{"formula": "the transition state in the aqueous cleavage of the Ge-H bond of Ge(SiH3)3-H (a cluster model of SiGe) by acid hydrolysis with H3O⁺", "case": "3 further explicit waters, etchant at 1 mol/L, direct path with no adduct; at this point: Ge-O forms, Ge-H breaks and H transfer", "xc": "B3LYP-D4/C-PCM", "Ge-H bond distance (bond to the leaving group) [Å]": 1.825, "abs(ν_imag) [cm-1]": 521, "interatomic distance r(Ge-O) for the developing bond [Å]": 2.379, "angle between the forming bond and the leaving-group bond [degrees]": 174}